{"formula": "Mg3Sc4Zr", "sg": "P4/mmm", "xc": "r2SCAN+rVV10+SOC", "formation energy per atom [eV per atom]": -0.04}
{"formula": "Y₂Zr₂GeSi", "sg": "#99", "xc": "LDA", "formation energy per atom [eV per atom]": -0.76}
{"formula": "Ti₂WNi", "sg": "#123", "xc": "RPA@r2SCAN", "formation energy per atom [eV per atom]": -0.15}
{"formula": "ZnBAlS₄", "sg": "#82", "xc": "PET-OMAD-S (machine-learned potential)", "formation energy per atom [eV per atom]": -0.77}
{"formula": "InGaAl2Sb4", "sg": "P-4m2", "xc": "r2SCAN", "formation energy per atom [eV per atom]": -0.24}
{"formula": "HfSnPt₂Se₈", "sg": "#10", "xc": "r2SCAN+rVV10", "formation energy per atom [eV per atom]": -0.68}
{"formula": "SrMn2F6", "sg": "P-31m", "xc": "r2SCAN", "formation energy per atom [eV per atom]": -3.31}
{"formula": "VWRhPt", "sg": "#47", "xc": "PET-OMat-S (machine-learned potential)", "formation energy per atom [eV per atom]": -0.35}
{"formula": "ordered GeS₀.₅Te₁.₅", "sg": "#8", "xc": "BEEF-vdW", "formation energy per atom [eV per atom]": -0.08}
{"formula": "V₆N₂O", "sg": "#162", "xc": "HSE06", "remark": "doubtful: it includes the strain energy of another functional's geometry", "formation energy per atom [eV per atom]": -1.03}
{"formula": "AgCo₄Sn", "sg": "#216", "xc": "TM", "formation energy per atom [eV per atom]": 0.15}
{"formula": "ordered GaTe₀.₅S₀.₅", "sg": "#12", "xc": "rVV10", "formation energy per atom [eV per atom]": -0.50}
{"formula": "Si6GeSn5", "sg": "P3m1", "xc": "r2SCAN+rVV10", "remark": "doubtful: it includes the strain energy of another functional's geometry", "formation energy per atom [eV per atom]": 0.15}
{"formula": "BeAlSiPN₂", "sg": "#9", "xc": "r2SCAN", "formation energy per atom [eV per atom]": -0.91}
{"formula": "Mg₄P₆N₁₂S", "sg": "#217", "xc": "HSE06", "formation energy per atom [eV per atom]": -0.94}
{"formula": "MgCd₂HgS₄", "sg": "#121", "xc": "r2SCAN", "formation energy per atom [eV per atom]": -0.88}
{"formula": "Mn₂PtGe", "sg": "#123", "xc": "HSE06", "formation energy per atom [eV per atom]": -0.44}
{"formula": "Cu₂CdGeS₂Se₂", "sg": "#42", "xc": "PET-MAD-S 1.6 (machine-learned potential)", "formation energy per atom [eV per atom]": -0.48}
{"formula": "Li₂CdI₄", "sg": "#65", "xc": "r2SCAN", "formation energy per atom [eV per atom]": -1.23}
{"formula": "Hf₂ZrGa₃Al₆", "sg": "#69", "xc": "r2SCAN", "formation energy per atom [eV per atom]": -0.48}
{"formula": "Ti₂Bi", "sg": "#139", "xc": "PBEsol", "formation energy per atom [eV per atom]": -0.20}
{"formula": "HfAg₂", "sg": "#191", "xc": "PET-OMat-S (machine-learned potential)", "formation energy per atom [eV per atom]": -0.03}
{"formula": "HfZrTi2Ta4Ge4", "sg": "Amm2", "xc": "LAK", "remark": "doubtful: it includes the strain energy of another functional's geometry", "formation energy per atom [eV per atom]": -0.50}
{"formula": "La2GeSi", "sg": "Amm2", "xc": "BEEF-vdW", "formation energy per atom [eV per atom]": -0.76}